Computed values

KMoS2 (P-1) by SevenNet-l3i5 (machine-learned potential) (remark: doubtful; without LO-TO splitting) → ω_max(Γ) 415 1/cm
monoclinic Rb2N2O3Se2S (Pm) by GGA-PBEsol (remark: doubtful) → effective mass of electrons 1.22 m0
trigonal Ni2FeO3 (P-3m1), (10-10)-plane biaxial strain: +0.8% by vdW-DF-C09 (remark: not the ground state) → V/N 9.1 Å³/atom
rhombohedral TiSiC2 (R3m) by GGA-PBEsol (remark: doubtful) → effective mass of electrons 0.78 m0